| Crystal | Space group | Case | Theory | Remark | Result |
|---|---|---|---|---|---|
| RuPdEuGe2 | I-4m2 | - | GGA-PBEsol | doubtful: the average over energy may be far from the value at the Fermi level itself, and can even change the other way | average DOS within approximately ±0.2 eV of the Fermi level 1.050 states/eV per atom; spin polarisation in the vicinity of the Fermi level 63.22 % |
| RhCaRbF6 | F-43m | - | r²SCAN | doubtful | harmonic mean of the directional hole effective masses 4.968 m_e |
| PuOs2Ge2 | I4/mmm | - | r²SCAN | - | magnetization M 1.11 μB/atom |
| BiAg3O4 | P1 | - | HSE06 | - | computed energy band gap 0.00 eV |
| Ag8Ge | I4/mmm | - | HSE06 | - | average DOS within approximately ±0.2 eV of the Fermi level 0.204 states/eV per atom |
| stibnite Sb2S3 | Pnma | -1.5% strain applied along the [001] axis | r2SCAN+D3(BJ) | - | longest Sb bond length in the first coordination shell 2.843 angstrom; average Poisson strain 0.384 % |
| Mo3Ag4Cu | P2/m | - | GGA-PBEsol | - | formation energy 0.47 eV per atom |
| Ga2ZnCo9 | P4/mmm | - | GGA-PBEsol | - | lattice parameter a 3.535 angstrom; unit-cell parameter c 10.59 angstrom; volumetric mass density 9.226 g/cm³; average nearest-neighbor distance 2.493 angstrom; min. Ga–1NN distance 2.497 angstrom; longest Ga bond length in the first coordination shell 2.506 angstrom |
| U3O8 | P-31m | - | HSE06 | doubtful: it includes the strain energy of another functional's geometry | relative energy E_rel (reference: Cmmm structure) 325.7 meV atom⁻¹ |
| AuSbAs | P2_13 | cell parameters taken from AuBiAs | GGA-PBEsol | - | Voigt-Reuss-Hill Poisson ratio ν_VRH 0.340; polycrystalline P-wave velocity 3.388 km/s; polycrystalline transverse sound velocity 1.669 km/s; Debye temperature Θ_D from the average sound velocity 194.9 K |
| Ni7PdSi8 | Cm | -1% isotropic strain within the (010) plane | GGA-PBEsol | - | V/N 12.1 Å³/atom |
| Ni2PtGe | I-4m2 | - | MACE-MPA-0 (machine-learned potential) | - | elastic constant C44 57.97 GPa; Voigt-Reuss-Hill Poisson ratio ν_VRH 0.396; polycrystalline P-wave velocity 4.459 km/s; polycrystalline transverse sound velocity 1.852 km/s; Debye temperature Θ_D from the average sound velocity 267.0 K |
| Au2InLuBa2Te6 | C2/m | - | GGA-PBEsol | - | lowest optical phonon frequency at Γ (imaginary shown as negative) 19.21 1/cm |
| MoTa4Zr | Amm2 | - | MACE-MPA-0 (machine-learned potential) | without LO-TO splitting | highest phonon wavenumber at q = 0 (without LO–TO splitting) 167 1/cm |
| MoAlN2 | Pmma | - | LDA | - | average DOS within approximately ±0.2 eV of the Fermi level 0.383 states/eV per atom |
| Ni3Fe4Pt | C2 | +1.5% strain applied along the [100] axis | HSE06 | - | computed energy band gap 0.00 eV |
| ScY3O6 | R-3 | - | r²SCAN | doubtful | harmonic mean of the directional hole effective masses 1.556 m_e |
| 2H-AlCuO2 | P6_3/mmc | - | PBEsol+DMFT | - | maximum long-time d-shell magnetic moment in the paramagnetic phase 0.003 Bohr magnetons; largest instantaneous d-shell moment m_inst 0.363 Bohr magnetons |
| AlNi2Ta2 | P4/mbm | - | EAM (force field) | - | Hill shear modulus 68.86 GPa; VRH Young's modulus 184.7 GPa; elastic constant C11 272.0 GPa; elastic constant C12 144.4 GPa; elastic constant C13 168.1 GPa; elastic constant C33 240.8 GPa |
| NiPdYBaO5 | P4mm | 2.5 GPa | SOGGA | - | V/N 12.3 Å³/atom |
| Gd2PtAl4Si2 | I4/mmm | - | GGA-PBEsol | - | formation energy -0.77 eV per atom |
| MnTiHfBa3O9 | P3m1 | - | DD-r2SCANH | - | magnetization M 0.20 μB/atom |
| Ti2Nb4Mo8AlAg | C2/m | - | r²SCAN | - | V/N 16.2 Å³/atom |
| cubic perovskite CsCdF3 | Pm-3m | - | HSE06 | doubtful | harmonic mean of the directional hole effective masses 1.076 m_e |